DFT results

## amorphous HfO2 with 6.7 F per nm², reaction F* + Hf(NEtMe)4 → NEtMe* + HfF(NEtMe)3 (Hf(NEtMe)4 = tetrakis(ethylmethylamido)hafnium), 1.19 nm² cell
r²SCAN+rVV10 results
remark: not checked against measurements; one patch of a glass that a learned potential made; the slab has a lower form
reaction energy (from the separated reactants to the adsorbed products): -2.54 eV
reaction energy (from the separated reactants to the separated products): -0.35 eV
desorption energy of the gaseous product: 2.19 eV

## Ru(0001) (clean surface), reaction HfCl4 → HfCl3* + Cl* at a full inhibitor layer of octylphosphonic acid (bound by OctPO3H2 → PC8H18O3* + ½ H2; 5.7 per nm²), 1.57 nm² cell, gas at 10 Pa
transition-state theory on r²SCAN+rVV10 results
remark: not checked against measurements; from a constrained structure, not a true saddle; includes a rearrangement of the surface; with estimated vibrations
Arrhenius activation energy of the reaction from the adsorbed state (250 °C): 3.42 eV
log10 of the prefactor of the reaction from the adsorbed state in s⁻¹ (250 °C): 12.0
log10 of the rate constant of the reaction from the adsorbed state in s⁻¹ (250 °C): -20.9
log10 of the reaction probability per collision (250 °C): -34.5